Simulation summary

compound	symmetry	method	remark	result	experiment
Eu2O2Te	I4/mmm	r²SCAN	-	μ_Eu 6.12 Bohr magnetons; μ_O -0.11 Bohr magnetons; μ_Te -0.26 Bohr magnetons	-
MgSn2Se4	C2	r2SCAN+rVV10	-	occupation n_5s per Sn atom 1.6; band center ε_5s − E_VBM of occupied Sn states -6.80 eV; occupation n_5p per Sn atom 1.9; occupation n_4p per Se atom 4.7; band center ε_4p − E_VBM of occupied Se states -2.72 eV	-
FePt2	Immm	r²SCAN	metallic, and in good metals electrons carry most of the heat	Pugh ratio (K/G) 3.24; longitudinal wave speed c_L 4.37 km/s; shear wave velocity 2.04 km/s; mean sound speed 2.30 km/s; Debye characteristic temperature 281 K; minimum lattice contribution to the thermal conductivity 0.79 W/m·K	-
RbKSiTeS2	C2/m	r2SCAN+rVV10	-	energy separation between the two highest valence bands 0.00 eV	-
Sr2PdCuGa4	Amm2	r²SCAN	-	electric field gradient V_zz at Pd 6.16 ×10²¹ V/m²; (V_xx − V_yy)/V_zz at the Pd site 0.21; magnitude of the Pd quadrupole coupling constant 98.2 MHz; highest zero-field quadrupole resonance frequency of the Pd nuclei 29.2 MHz; electric field gradient V_zz at Cu -2.21 ×10²¹ V/m²; (V_xx − V_yy)/V_zz at the Cu site 0.86	-
Zr3O3N2	Cm	r²SCAN	-	G-modulus 74.6 GPa; E-modulus 198 GPa; Poisson ratio (ν) 0.32; density 5.08 g cm⁻³; bulk modulus of elasticity 188 GPa; elastic anisotropy index Aᵁ 1.1	-
Bi2Te3	Pnma	r2SCAN+rVV10	-	electron effective mass parallel to the layers 0.29 m_e; electron density-of-states effective mass 0.74 m_e; electron effective density of states (Nc) at 300 K 1.6e+19 cm^-3; gap to the next-higher conduction band 0.00 eV; hole effective mass 0.78 m_e; in-plane hole effective mass 0.71 m_e	Bi2Te3 (R-3m): hole mass 0.21 m_e (300 K)
Y2CuO4	Cmce	r²SCAN	elastically unstable	density 5.80 g cm⁻³	-